Formula; Space group; System; Functional; Remark; Result
hydroxylated (101) face of α-cristobalite SiO₂ with 4.9 OH nm⁻² present as single silanols; -; band of the rock of CH2 bonded to C and Mo (one mode per cell) at the reacting site after the step O-MoCl4* + AlEt3 → O-MoEtCl3* + AlEt2Cl (earlier: MoCl5 binds at O-H and loses Cl as HCl), slab model with a cell area of 1.6 nm²; rev-vdW-DF2; "such values missed their lab check in r2SCAN+rVV10; the product may have lower forms"; wave number (harmonic) 710 cm^-1
clean Mo(110); -; "band of the torsion of CH3 bonded to three Mo (mixed with the rock of CH3 bonded to three Mo; one mode per cell) at the reacting site after the step AlMe3 → AlMe2* + Me*, slab model with a cell area of 1.1 nm²"; r2SCAN+rVV10; "such values missed their lab check in r2SCAN+rVV10; the product may have lower forms"; "wave number (harmonic) 480 cm^-1; ω_harm (D in place of H) 342 cm^-1"
A-La₂O₃; -; Zr at the La position next to H at an interstitial site, charge +2, C1 symmetry, local vibrational mode: the 2nd highest of 3 found about its light atoms, a bend or wag of H across its bond to O; PBEsol at r2SCAN's lattice; "the structure may be metastable in r2SCAN; further local modes may be missing"; wave number within the harmonic approximation 1102 cm^-1
CuAu-I ordered In₀.₅Ga₀.₅As; -; Be at the Ga position next to an As vacancy, In and Ga in alternate (001) planes (the real alloy is mostly random), charge 0, Cs symmetry, local vibrational mode: the highest of 3, mainly a stretch of As-Be; HSE06 at r2SCAN's lattice; -; ω_harm (64-site cell, 1 k-point) 541 cm^-1
clean monoclinic HfO₂(1̄11) surface; -; band of the antisymmetric C-H stretch of CH3 bonded to Si (5 modes per cell) at the reacting site after the step SiMe3Cl → SiMe3* + Cl*, slab model with a cell area of 1.3 nm²; rev-vdW-DF2; "such values missed their lab check in r2SCAN+rVV10; the product may have lower forms"; harmonic freq. (intensity-weighted avg.) 3009 cm^-1
amorphous InGaZnO₄ slab bearing 6.9 OH per square nanometer of surface; -; band of the O-H stretch of OH bonded to Ga and In (one mode per cell) at the reacting site after the step O-SiH2(NHtBu)* + H2O → O-SiH2(OH)* + tBuNH2 (earlier: SiH2(NHtBu)2 binds at O-H and loses NHtBu as tBuNH2), slab model with a cell area of 1.2 nm²; PBEsol; "such values missed their lab check in r2SCAN+rVV10; one small patch, and a learned potential made the glass; the product may have lower forms"; wave number (harmonic) 3628 cm^-1
clean W(110); -; "band of the symmetric W-C stretch of C bonded to Mo, O and three W (mixed with the skeletal bend at C bonded to Mo, O and three W; the lower in wavenumber of 2 such; one mode per cell) at the reacting site after the step Mo(CO)6 → Mo(CO)5* + CO*, slab model with a cell area of 1.1 nm²"; rev-vdW-DF2; "such values missed their lab check in r2SCAN+rVV10; the product may have lower forms"; wave number (harmonic) 528 cm^-1
clean Ru(0001); -; "band of the skeletal bend at C bonded to two C and four Ru (mixed with the antisymmetric Ru-C stretch of C bonded to two C and four Ru; antisymmetric Ru-C stretch of CH bonded to two C and two Ru; one mode per cell) at the reacting site after the step RuCp2 → C10H9Ru* + H* (RuCp2 dissociates at a C-H bond of a ring), slab model with a cell area of 1.0 nm²"; r2SCAN+rVV10; "such values missed their lab check in r2SCAN+rVV10; the product may have lower forms"; "wave number (harmonic) 542 cm^-1; ω_harm (D in place of H) 513 cm^-1"
rutile GeO₂; P4₂/mnm; N at the O position next to N at the O position, charge +2, C1 symmetry, further mode above the host's phonon bands: the highest of 2, largest on an O with 3 Ge as neighbours; r2SCAN; -; wave number within the harmonic approximation 969 cm^-1
zinc-blende Si₀.₅Ge₀.₅; F4̄3m; Sn at the Ge position next to F at an interstitial site, an ordered alloy, charge +1, C1 but nearly Cs symmetry, local vibrational mode: the highest of 5 found about its light atoms, mainly a stretch of Si-F; PBEsol at r2SCAN's lattice; the defect has a further local mode, which wasn't calculated; ω_harm (64-site cell, 1 k-point) 648 cm^-1
3C-GaP; -; P-on-Ga antisite defect, charge +1, Td symmetry, local vibrational mode: the 2nd highest of 2, 3-fold degenerate, in a phonon gap; HSE06 at r2SCAN's lattice; "its lab check passed, but had no case like this; the cell may be too small"; ω_harm (64-site cell, 1 k-point) 274 cm^-1
bare Rh(111); -; band of the up-and-down vibration of H bonded to three Rh (2 modes per cell) at the reacting site after the step H2 → H* + H* (H2 dissociates at a bond to H), 1.0 nm² cell; PBEsol; "such values missed their lab check in r2SCAN+rVV10; the product may have lower forms"; harmonic freq. (intensity-weighted avg.) 1131 cm^-1
AlN(101̄0) with 1 ML NH₂ atop surface Al and 1 ML H atop surface N (one per site); -; "band of the wag of NH2 bonded to Al and Hf (mixed with the bend of NH bonded to three Al; one mode per cell) at the reacting site after the step N-H* + N-Hf(NH2)3* → (N)2Hf(NH2)2* + NH3 (earlier: HfCl4 binds at N-H and loses Cl as HCl, then NH3 replaces the grafted group's Cl with NH2, releasing HCl (three times)), slab model with a cell area of 0.9 nm²"; r2SCAN+rVV10; the product may have lower forms; wave number (harmonic) 901 cm^-1
clean Ir(111); -; "band of the rock of CH2 bonded to C and Zn (mixed with the rock of CH3 bonded to C; one mode per cell) at the reacting site before the step ZnEt* → Zn* + Et* (earlier: ZnEt2 dissociates at its bond to Et), slab model with a cell area of 1.0 nm²"; r2SCAN+rVV10; "such values missed their lab check in r2SCAN+rVV10; noisy force constants"; "wave number (harmonic) 612 cm^-1; ω_harm (D in place of H) 463 cm^-1"
Si(100)-(2×1), with one H on each dimer atom; -; band of the symmetric C-H stretch of CH3 bonded to O (one mode per cell) at the reacting site after the step Si-H* + Hf(MeCp)2Me(OMe) → Si-Hf(MeCp)2(OMe)* + CH4, 1.2 nm² cell; rev-vdW-DF2; the product may have lower forms; wave number (harmonic) 2873 cm^-1
zinc-blende AlAs; F-43m; Si on Al's site next to Te on As's site, charge 0, C3v symmetry, local vibrational mode: the 2nd highest of 3, mostly of atoms other than the defect's Si, 2-fold degenerate, in a phonon gap; RPBE at r2SCAN's lattice; its lab check passed, but had no case like this; ω_harm (64-site cell, 1 k-point) 308 cm^-1